According to DFT-r2SCAN, KMnCl₃ (No. 11) (remark: not the ground state) has a largest spin moment on one atom of 4.441 μB. Experiment gives KMnCl3 (orthorhombic, Pnma) an ordered moment of 3.78 μB (for Mn, 1.4 K). At the r2SCAN+SOC level, Mg substituting for Al (next to 4 P) in Ga3Al2P4Sb (Cm) (1 in 6) shows a substitution energy of 0.51 eV. According to r2SCAN+SOC, the (110) face of Sr₂Ca₂Mg (No. 139) (5.9 Å film) has a density of states within about 0.2 eV of the Fermi level of 1.073 states/eV per atom. At the DFT-PBEsol level, a (110) slab of CoV (about 10 Å thick, with Cu for the outermost Co) (remark: doubtful) shows a magnetic moment of 0.12 μB/atom.